Calculated properties

SnSi2Ge3 (Pmm2), neutral Ge-on-Sn antisite (site 1 of 2), 24-atom cell, from the pure elements by hybrid DFT (HSE06) (remark: doubtful: it includes the strain energy of another functional's geometry) => formation enthalpy -0.28 eV
triclinic H8CdCuO4Cl4 (P-1), neutral native Cd interstitial, relative to the pure elements, supercell of 36 atoms by SOGGA11 (remark: doubtful: it includes the strain energy of another functional's geometry) => formation enthalpy -0.16 eV
tetragonal SrLaTi2O6 (I-42m), neutral La-on-Sr antisite defect, relative to the pure elements, supercell of 40 atoms by AM05 (remark: doubtful: it includes the strain energy of another functional's geometry) => formation enthalpy -0.06 eV
Zr3B4 (Immm), neutral C interstitial, 35-atom cell, B-rich by vdW-DF3-opt2 (remark: doubtful: it includes the strain energy of another functional's geometry) => formation enthalpy -0.31 eV